Task: estimate the GGA-PBE result for HfZrRu₂Sb₂ (space group R3m).
Answer: theoretical VBM–CBM gap 0.00 eV

Q: What does GGA-PBEsol give for Te3MoO12 (space group P4/mmm)?
A: The theoretical VBM–CBM gap is 0.00 eV.

Task: estimate the GGA-PBE result for In₃GaAl₄P₆As₂ (space group Cm).
Answer: theoretical VBM–CBM gap 1.04 eV

Task: estimate the WC result for the (110) face of LiSc (space group P4/mmm) (12.5 Å slab).
Answer: theoretical VBM–CBM gap 0.00 eV

Q: What does RPBE give for the (100) surface of Ga2Ta3 (space group P4/mbm) (10.2 Å film)?
A: The theoretical VBM–CBM gap is 0.00 eV.

Task: estimate the PBEsol0 result for Rb₅Ca₂As₃ (space group I4/mmm).
Answer: theoretical VBM–CBM gap 1.02 eV

Q: What does WC give for the (001) face of TiAl₄ (space group Immm) (21.1 Å slab)?
A: The theoretical VBM–CBM gap is 0.00 eV.

Q: What does HSE06 hybrid DFT give for Cd₃SSe₂ (space group Immm)?
A: The theoretical VBM–CBM gap is 0.44 eV.

Q: What does GGA-PBE give for a (111)-oriented film of Pt₃Zn (about 9 Å thick, with aluminum in place of the outermost zinc)?
A: The theoretical VBM–CBM gap is 0.00 eV.

Q: What does GGA-PBEsol give for the (010) face of TaW (space group Cmme) (4.6 Å slab)?
A: The theoretical VBM–CBM gap is 0.00 eV.

Q: What does HSE06 hybrid DFT give for RhCuF₈ (space group Imm2)?
A: The theoretical VBM–CBM gap is 1.72 eV.

Q: What does DFT-LDA give for the (001) face of B1 MgO (8.5 Å slab)?
A: The theoretical VBM–CBM gap is 3.73 eV.
Experimentally, bulk MgO (NaCl type, Fm-3m) has a band gap of 8.0 eV.